First-principles data

According to r2SCAN+rVV10, a Ti_Ru center in B20 RuGe (space group P2_13, No. 198) (1 out of 16) has a calculated HOMO-LUMO energy gap ΔE_HL of 0.000 eV.
According to DSH+SOC, a neutral Va_Te center (site 5 of 9) in trigonal Bi5SbTe9 (space group P3m1, No. 156) (45-site supercell) (remark: doubtful: the k-points may have missed a band edge, or a crossing of bands) has a calculated HOMO-LUMO energy gap ΔE_HL of 0.177 eV.
At the DFT (r2SCAN) level, triclinic Mg7NaC12 (space group P-1, No. 2) (two widely spaced dopants) shows a calculated HOMO-LUMO energy gap ΔE_HL of 0.000 eV.
According to hybrid DFT (HSE06), monoclinic V3BaO8 (space group P2_1/m, No. 11) has a calculated HOMO-LUMO energy gap ΔE_HL of 2.799 eV and a highest spin magnetic moment among all atomic sites of 0.763 μB.
According to hybrid DFT (HSE06), NbAs2 (space group C2/m) has a calculated HOMO-LUMO energy gap ΔE_HL of 0.000 eV.
According to hybrid DFT (HSE06), a neutral S_Br center in monoclinic NaSO2Br (space group P2_1/m, No. 11) (30-site supercell) has a calculated HOMO-LUMO energy gap ΔE_HL of 1.902 eV, a net spin magnetisation per cell of 1 μB and a highest spin magnetic moment among all atomic sites of 0.163 μB.
According to DFT (r2SCAN), Se substituting for As in CrAs2 (space group Pnn2) (1 in 24) has a calculated HOMO-LUMO energy gap ΔE_HL of 0.000 eV.
According to DFT (LDA), a neutral Va_Ge center (site 3 of 4) in tetragonal ordered Ge0.875Si0.125 (space group P-4m2, No. 115) (32-site supercell) has a calculated HOMO-LUMO energy gap ΔE_HL of 0.000 eV.
At the HSE06+D3(BJ) level, a P_Se center (site 3 of 7) in trigonal Al3Ga5Se7S (space group P3m1, No. 156) (dopant: P, 14.3%) shows a calculated HOMO-LUMO energy gap ΔE_HL of 0.000 eV.
According to hybrid DFT (HSE06), a neutral Va_As center (site 3 of 3) in monoclinic Al2Ga6As3Sb5 (space group Pm, No. 6) (32-site supercell) has a calculated HOMO-LUMO energy gap ΔE_HL of 0.000 eV.
According to DFT (r2SCAN), a Sb_Sn center in tetragonal SnTl2MgTe4 (space group I-42m, No. 121) (1 out of 4) has a calculated HOMO-LUMO energy gap ΔE_HL of 0.000 eV.
According to HSE12s, rhombohedral HfCu3Cs2F12 (space group R-3m, No. 166) (remark: not the ground state) has a calculated HOMO-LUMO energy gap ΔE_HL of 6.242 eV and a highest spin magnetic moment among all atomic sites of 0.884 μB.
At the r2SCANh level, a Gd_W center in rhombohedral W2Ba3O9 (space group R-3c, No. 167) (1 out of 4) shows a calculated HOMO-LUMO energy gap ΔE_HL of 2.147 eV, a net spin magnetisation per cell of 4 μB and a highest spin magnetic moment among all atomic sites of 6.862 μB.
According to r2SCAN+rVV10, Co substituting for Si (site 3 of 3) in HP2-SiS2 (space group P21/c) (1 in 12) has a calculated HOMO-LUMO energy gap ΔE_HL of 0.362 eV.
At the hybrid DFT (HSE06) level, an As_Te center (site 1 of 4) in rhombohedral Cd7Se3Te4 (space group R3m, No. 160) (1 out of 12) shows a calculated HOMO-LUMO energy gap ΔE_HL of 0.000 eV.
According to DFT (LDA), a neutral Va_Ba center in orthorhombic BaClBr (space group Pnma, No. 62) (24-site supercell) has a calculated HOMO-LUMO energy gap ΔE_HL of 1.942 eV.
At the PBEsol0 level, a neutral Va_Mg center (6-fold site) in triclinic CuMg2TeO6 (space group P1, No. 1) (30-site supercell) shows a calculated HOMO-LUMO energy gap ΔE_HL of 1.752 eV and a highest spin magnetic moment among all atomic sites of 0.973 μB.
At the hybrid DFT (HSE06) level, a Mn_Ti center in orthorhombic PdTiSi (space group Pnma, No. 62) (dopant: Mn, 25%) (remark: doubtful: the moment doesn't fit the electron count, so bands are partly filled on this k-mesh) shows a calculated HOMO-LUMO energy gap ΔE_HL of 0.000 eV, a net spin magnetisation per cell of 3.75 μB and a highest spin magnetic moment among all atomic sites of 4.155 μB.
At the DFT (PBEsol) level, Ni substituting for Pd in HfPdSi (space group Pnma) (12.5% Ni) shows a calculated HOMO-LUMO energy gap ΔE_HL of 0.000 eV.
According to hybrid DFT (HSE06), a Si_P center (3-fold site) in trigonal Zn2Cu2Ca3P4 (space group P-3m1, No. 164) (1 out of 12) has a calculated HOMO-LUMO energy gap ΔE_HL of 0.000 eV.
At the HSE06+D3(BJ) level, Ir substituting for In (site 2 of 2) in ε-InSe (space group P-6m2) (1 in 16) shows a calculated HOMO-LUMO energy gap ΔE_HL of 0.000 eV.
At the DFT (r2SCAN) level, a neutral Sc vacancy in LaSc2BiO6 (space group Pmm2) (30-atom cell) shows a calculated HOMO-LUMO energy gap ΔE_HL of 1.591 eV.
At the DD-r2SCANH level, a neutral N_i center in rhombohedral CdCsN3O6 (space group R3, No. 146) (33-site supercell) shows a calculated HOMO-LUMO energy gap ΔE_HL of 4.192 eV, a net spin magnetisation per cell of 1 μB and a highest spin magnetic moment among all atomic sites of 0.262 μB.
According to MS2, a neutral Sr_i center in trigonal SnCaSr (space group P31m, No. 157) (27-site supercell) has a calculated HOMO-LUMO energy gap ΔE_HL of 0.000 eV.